compound  space group  system  theory  result  experimental value
cubic rubidium sulfide  -  at 2 GPa  PET-MAD-S 1.6+D3(BJ) (machine-learned potential)  average lattice thermal conductivity at 300 K 5.427 W/m·K; average κL at 300 K (isotopically pure) 5.481 W/m·K  -
α-quartz silica  -  -  PET-OMAD-S (machine-learned potential)  average lattice thermal conductivity at 300 K 5.705 W/m·K; lattice thermal conductivity perpendicular to the c axis at 300 K 4.289 W/m·K; c-axis phonon thermal conductivity κph at T = 300 K 8.536 W/m·K; average κL at 300 K (isotopically pure) 5.716 W/m·K  thermal conductivity = 8.8 W/(m K) (quartz, 283 K), thermal conductivity = 7.5 W/(m K) (α-quartz, in the basal plane, 250 K), thermal conductivity = 12.6 W/(m K) (quartz, single crystal, along c, 298 K)
orthorhombic Al1 B2 N3  Imm2  -  PET-OMat-S (machine-learned potential)  average lattice thermal conductivity at 300 K 111.3 W/m·K; average κL at 300 K (isotopically pure) 117.2 W/m·K  -
GaAlN2  R3m  at 4.5 GPa  PET-MAD-S 1.6 (machine-learned potential)  average lattice thermal conductivity at 300 K 172.8 W/m·K; lattice thermal conductivity perpendicular to the c axis at 300 K 191.4 W/m·K; c-axis phonon thermal conductivity κph at T = 300 K 135.4 W/m·K; average κL at 300 K (isotopically pure) 189.8 W/m·K  -
Nowotny–Juza lithium zinc arsenide  -  at 8 GPa  PET-MAD-S 1.6+D3(BJ) (machine-learned potential)  average lattice thermal conductivity at 300 K 16.00 W/m·K; average κL at 300 K (isotopically pure) 16.47 W/m·K  -
rhombohedral Al1 B1 N2  R3m  -  PET-OMAD-S (machine-learned potential)  average lattice thermal conductivity at 300 K 49.56 W/m·K; lattice thermal conductivity perpendicular to the c axis at 300 K 55.99 W/m·K; average κL at 300 K (isotopically pure) 50.51 W/m·K  -
tetragonal ordered Mg0.5Zn0.5O  P4/mmm  -  PET-MAD-S 1.6+D3(BJ) (machine-learned potential)  average lattice thermal conductivity at 300 K 19.65 W/m·K; lattice thermal conductivity perpendicular to the c axis at 300 K 21.11 W/m·K; c-axis phonon thermal conductivity κph at T = 300 K 16.71 W/m·K; average κL at 300 K (isotopically pure) 20.30 W/m·K  -
rutile SnO2  P42/mnm  -  PET-MAD-S 1.6+D3(BJ) (machine-learned potential)  average lattice thermal conductivity at 300 K 42.47 W/m·K; lattice thermal conductivity perpendicular to the c axis at 300 K 35.50 W/m·K; c-axis phonon thermal conductivity κph at T = 300 K 56.41 W/m·K; average κL at 300 K (isotopically pure) 45.05 W/m·K  thermal conductivity = 0.311 W/(cm K) (ceramic, 315 K, 98 wt% SnO2, bulk density 6.5 g/cm3), thermal conductivity = 55 W/(m K) (rutile, in the basal plane), thermal conductivity = 51.4 W/(m K) (tetragonal, single crystal, along c, 298 K, laser flash)
tetragonal Al2 As3 B1  I-4m2  -  PET-MAD-S 1.6 (machine-learned potential)  average lattice thermal conductivity at 300 K 59.56 W/m·K; lattice thermal conductivity perpendicular to the c axis at 300 K 66.90 W/m·K; average κL at 300 K (isotopically pure) 60.08 W/m·K  -
cubic boron nitride  F-43m  biaxially strained by +1.5% in the (001) plane  PET-OMat-S+D3(BJ) (machine-learned potential)  average lattice thermal conductivity at 300 K 703.1 W/m·K; lattice thermal conductivity perpendicular to the c axis at 300 K 697.9 W/m·K; c-axis phonon thermal conductivity κph at T = 300 K 713.4 W/m·K; average κL at 300 K (isotopically pure) 1468 W/m·K  unstrained BN (cubic, F-43m): thermal conductivity = 740 W/(m K) (296 K), thermal conductivity = 6 W/(cm K) (300 K); unstrained BN (zinc blende, F-43m): thermal conductivity = 7.4 W/(cm K) (300 K, highest experimentally achieved)
cubic beryllium carbide  Fm-3m  -  PET-OMat-S (machine-learned potential)  average lattice thermal conductivity at 300 K 107.3 W/m·K; average κL at 300 K (isotopically pure) 108.8 W/m·K  thermal conductivity = 21 W/(m K) (cubic, 293 K)
rhombohedral As1 B2 Sb1  R3m  biaxially strained by +4.5% in the (11-20) plane  PET-MAD-S 1.6 (machine-learned potential)  average lattice thermal conductivity at 300 K 163.9 W/m·K; lattice thermal conductivity perpendicular to the c axis at 300 K 197.5 W/m·K; c-axis phonon thermal conductivity κph at T = 300 K 96.54 W/m·K; average κL at 300 K (isotopically pure) 201.2 W/m·K  -
dolomite CaMgC2O6  R-3  at 3 GPa  PET-MAD-S 1.6 (machine-learned potential)  average lattice thermal conductivity at 300 K 7.648 W/m·K; lattice thermal conductivity perpendicular to the c axis at 300 K 8.055 W/m·K; c-axis phonon thermal conductivity κph at T = 300 K 6.835 W/m·K; average κL at 300 K (isotopically pure) 7.702 W/m·K  CaMgC2O6 (dolomite, R-3) at ambient pressure: thermal conductivity = 5.5 W/(m K), thermal conductivity = 4.7 W/(m K) (single crystal, in the basal plane, 298 K), thermal conductivity = 4.3 W/(m K) (single crystal, along c, 298 K)
BaMg2Sb2  P-3m1  -0.8% biaxial strain in the (0001) plane  PET-OMAD-S+D3(BJ) (machine-learned potential)  average lattice thermal conductivity at 300 K 6.765 W/m·K; lattice thermal conductivity perpendicular to the c axis at 300 K 6.379 W/m·K; c-axis phonon thermal conductivity κph at T = 300 K 7.538 W/m·K; average κL at 300 K (isotopically pure) 6.881 W/m·K  -
wurtzite AlN  P63mc  -  PET-OMat-S (machine-learned potential)  average lattice thermal conductivity at 300 K 272.9 W/m·K; lattice thermal conductivity perpendicular to the c axis at 300 K 281.5 W/m·K; c-axis phonon thermal conductivity κph at T = 300 K 255.8 W/m·K; average κL at 300 K (isotopically pure) 273.3 W/m·K  thermal conductivity = 285 W/(m K) (hexagonal), thermal conductivity = 180 W/(m K) (ceramic, sintered), thermal conductivity = 2.85 W/(cm K) (2H)
hexagonal Al3 B1 N4  P63mc  -  PET-OMat-S (machine-learned potential)  average lattice thermal conductivity at 300 K 74.34 W/m·K; lattice thermal conductivity perpendicular to the c axis at 300 K 70.83 W/m·K; c-axis phonon thermal conductivity κph at T = 300 K 81.36 W/m·K; average κL at 300 K (isotopically pure) 74.80 W/m·K  -